compound  symmetry  system  theory  remark  result
monoclinic Ga₃In₈Ba₃  C2/m  -  r2SCAN meta-GGA  -  mean Bader basin volume (Ba) 28.1 Å³; mean Bader basin volume (In) 29.1 Å³; mean Bader basin volume (Ga) 26.2 Å³
Ba2TmSbO6  Fm-3m  -  r2SCAN meta-GGA  4f levels left out  computed band gap 4.55 eV
triclinic W₂CoLi₂O₈  P-1  -  r2SCAN+U  -  gap slope with pressure -20.8 meV/GPa; computed gap slope with log volume 2.46 eV; computed least direct gap slope with log volume 2.46 eV; log moment slope with log volume 0.03; hydrostatic bulk modulus 118 GPa
tetragonal ZrRb₂I₄Br₂  I4/mmm  -  r2SCAN+rVV10 shifted to the HSE06 gap  -  computed onset above band gap 0.26 eV; onset of direct absorption at 10 per μm 3.08 eV; direct absorption at 589 nm 0.00 per μm; efficiency of an ideal solar cell 0.5 μm thick by direct absorption 6.1 %
orthorhombic Rb₃CsSe₂  Pmc2₁  -  r2SCAN+rVV10 shifted to the HSE06 gap  -  refractive index at 589 nm (along a) 2.02; refractive index at 589 nm (along b) 2.05; refractive index at 589 nm (along c) 2.04
CdSnSbAs  R3m  -  r2SCAN+rVV10  -  colour CIELAB (L*) 67; colour CIELAB (a*) 3; colour CIELAB (b*) -6; colour CIELAB (C*) 6
monoclinic YSmNa₂Te₄  P2/m  -  HSE06 hybrid DFT  4f levels left out  computed least direct gap 1.76 eV; computed band gap with spin-orbit coupling 1.46 eV; computed least direct gap with spin-orbit coupling 1.46 eV
PbCdIn2Cl6  P4mm  -  r2SCAN+rVV10  -  volume 31.2 Å³/atom
cubic Ga₂La₆ON  Fm-3m  -  r2SCAN+rVV10  -  wavelength (dip in reflectance) 530 nm; reflectance (dip in reflectance) 54 %
rhombohedral ULa₃Cs₄Se₈  R-3m  -  r2SCAN+rVV10  -  mean Bader charge (Cs) 0.77 e; mean Bader charge (La) 1.85 e; mean Bader charge (U) 1.86 e; mean Bader charge (Se) -1.31 e
LaIrF6  Fm-3m  193Ir Mössbauer spectrum  r2SCAN meta-GGA  -  isomer shift against Ir metal (Ir) -3.25 mm/s; quadrupole splitting (Ir) 0.00 mm/s
monoclinic Sn₅TeSe₄  C2/m  -  r2SCAN+rVV10  -  formation energy -0.40 eV/atom